Computed values

Crystal & Space group & System & Functional & Remark & Result \\
\hline
Cl₆LiTiTl₂ & R-3, rhombohedral & (10-10) surface plane, 6.0-Å-thick slab & DFT-PBEsol & - & N(E) within ~0.2 eV of EF 0.524 states/eV per atom; near-EF spin polarization 100 %; maximum atom-resolved spin moment 0.896 Bohr magnetons \\
MgLaNi2P2 & P-3m1 & (11-20) surface, 5.9 Å film & N12 & - & N(E) within ~0.2 eV of EF 0.622 states/eV per atom \\
FeNi₂ & Cmcm, orthorhombic & (001) surface plane, 8.7-Å-thick slab & hybrid DFT (HSE06) & doubtful: the cells may be in different spin or electronic states, so their differences needn't come from the stated change & N(E) within ~0.2 eV of EF 0.204 states/eV per atom; near-EF spin polarization -10.00 %; maximum atom-resolved spin moment 3.371 Bohr magnetons \\
GaNTi₂ & - & (11-20)-oriented film, ~9 Å thick, indexed on the ordered crystal's axes & DFT-PBEsol & - & N(E) within ~0.2 eV of EF 0.613 states/eV per atom \\
Co₂PdPt & P4/nmm, tetragonal & (100) surface plane, 5.3-Å-thick slab & DFT-PBEsol & - & N(E) within ~0.2 eV of EF 1.094 states/eV per atom; near-EF spin polarization -60.00 %; maximum atom-resolved spin moment 2.036 Bohr magnetons \\
Cu₃NiSi₂Sr₂ & P3m1, trigonal & (11-20) surface plane, 10.2-Å-thick slab & SCAN+rVV10 & - & N(E) within ~0.2 eV of EF 0.447 states/eV per atom \\
CuInSn & F-43m, cubic & - & DFT (r2SCAN) & - & N(E) within ~0.2 eV of EF 0.341 states/eV per atom; mean carrier speed at the Fermi energy 11.81 10⁵ m/s \\
IrNiO₄ & - & (001)-oriented film, ~10 Å thick, indexed on the ordered crystal's axes & DFT-PBEsol & - & N(E) within ~0.2 eV of EF 0.683 states/eV per atom; near-EF spin polarization -7.39 %; maximum atom-resolved spin moment 0.347 Bohr magnetons \\
Mn3Fe2Co2 & R-3m & (10-11) surface, 10.5 Å film & DFT-PBEsol & doubtful & N(E) within ~0.2 eV of EF 1.304 states/eV per atom; near-EF spin polarization -7.34 %; maximum atom-resolved spin moment 2.846 Bohr magnetons \\
HfNb₂Si₂ & - & (100)-oriented film, ~10 Å thick, indexed on the ordered crystal's axes & hybrid DFT (HSE06) & - & N(E) within ~0.2 eV of EF 0.560 states/eV per atom \\
Cu₂NiO₃ & Pmmn, orthorhombic & (010) surface plane, 4.7-Å-thick slab & hybrid DFT (HSE06) & not the ground state & N(E) within ~0.2 eV of EF 0.194 states/eV per atom; near-EF spin polarization 10.19 % \\
ScV₂ & I4/mmm, tetragonal & (110) surface plane, 11.2-Å-thick slab & DFT (r2SCAN) & - & N(E) within ~0.2 eV of EF 1.072 states/eV per atom \\
ClHSc & R-3m, rhombohedral & 2D sheet, thickness of 3 layers & r2SCAN+D3(BJ) & - & N(E) within ~0.2 eV of EF 0.197 states/eV per atom \\
TaTe₂ & R3m, rhombohedral & 2D sheet, thickness of 2 layers & HSE06+D3(BJ) & - & N(E) within ~0.2 eV of EF 0.743 states/eV per atom \\
Mo₂V₇W₂ & C2/m, monoclinic & (100) surface plane, 16.2-Å-thick slab & r2SCAN+SOC & - & N(E) within ~0.2 eV of EF 1.036 states/eV per atom \\
AuCaGa₂Pd & P4/nmm, tetragonal & (100) surface plane, 4.2-Å-thick slab & r2SCAN+rVV10 & doubtful & N(E) within ~0.2 eV of EF 0.315 states/eV per atom \\
Ti2Ga3 & P4/m & (110) surface, 8.8 Å film & BEEF-vdW & - & N(E) within ~0.2 eV of EF 0.904 states/eV per atom \\
Ag₆Mg₈Sn & R-3, rhombohedral & (10-11) surface plane, 12.8-Å-thick slab & DFT (LDA) & - & N(E) within ~0.2 eV of EF 0.400 states/eV per atom \\
AuIn₄Ti₅ & P4/mmm, tetragonal & (101) surface plane, 11.7-Å-thick slab & DFT-PBEsol & - & N(E) within ~0.2 eV of EF 1.004 states/eV per atom \\
Nb₅Ta₆ & C2/m, monoclinic & (001) surface plane, 18.5-Å-thick slab & DFT-PBEsol & - & N(E) within ~0.2 eV of EF 1.358 states/eV per atom \\
Ge3Si2C & P3m1 & - & DFT (r2SCAN) & - & N(E) within ~0.2 eV of EF 0.090 states/eV per atom \\
Sn₃Yb & - & (111)-oriented film, around 11 Å in thickness & hybrid DFT (HSE06) & - & N(E) within ~0.2 eV of EF 0.334 states/eV per atom \\
AgAu₈Pd₂ & C2/m, monoclinic & (110) surface plane, 7.8-Å-thick slab & SG4 & - & N(E) within ~0.2 eV of EF 0.318 states/eV per atom \\
CaCo₄LaP₄ & P4/mmm, tetragonal & - & DFT-PBEsol & - & N(E) within ~0.2 eV of EF 0.643 states/eV per atom; near-EF spin polarization 30.09 %; G_VRH 71.85 GPa; Young's modulus E in the Hill approximation 180.6 GPa; c11 254.4 GPa; c12 55.21 GPa \\